Simulation summary

Formula & Symmetry & System & Method & Remark & Mean electron mass [electron masses] \\
\hline
SnWS4 & P-6m2 & - & LAK & doubtful: the gap is so narrow that the bands may be inverted & 0.61 \\
TiSiO$_{4}$ (titanium orthosilicate) & I-4 & - & revPBE & doubtful & 4.03 \\
In$_{2}$Ga$_{4}$Se$_{3}$S$_{3}$ & - & 2D form, +1.5% uniaxial strain along the shortest lattice vector & GGA-PBE & - & 0.21 \\
Sr$_{2}$GaNbO$_{6}$ & P4/mmm & - & GGA-PBEsol & doubtful & 0.40 \\
Sc$_{2}$O$_{3}$ (scandium(III) oxide) & R-3c & - & GGA-PBEsol & - & 1.64 \\
BN (boron nitride) & P-6m2 & +3% isotropic strain within the (0001) plane & rev-vdW-DF2 & doubtful & 0.83 \\
InTaCl$_{8}$ & P2 & - & GGA-PBE & doubtful & 2.14 \\
calcite calcium carbonate & - & +1.6% isotropic strain within the (0001) plane & GGA-PBE & - & 1.71 \\
Al$_{4}$PAs$_{3}$ & Pmm2 & +0.75% isotropic strain within the (001) plane & r²SCAN & doubtful & 0.30 \\
CaSnO$_{3}$ (calcium tin oxide) & R-3 & at 6 GPa & GGA-PBEsol & - & 0.38 \\
SnHfSi$_{2}$O$_{8}$ & Imm2 & at the lattice parameters of SnGeSi$_{2}$O$_{8}$ & GGA-PBEsol & - & 0.39 \\
Mg2TiGeO6 & R3 & +1.6% biaxial strain in the (0001) plane, other dimensions held & GGA-PBE & - & 1.28 \\
ferroelectric LN & R3c & - & AM05 & doubtful & 1.07 \\
Hf$_{2}$GeSiO$_{8}$ & I-4 & - & GGA-PBEsol & - & 1.23 \\
GaAl3O6 & R3 & +2.4% biaxial strain in the (0001) plane, other dimensions held & PBE+D3 & - & 0.34 \\
In$_{2}$AlGaO$_{6}$ & Cm & -0.75% isotropic strain within the (001) plane & GGA-PBEsol & - & 0.25 \\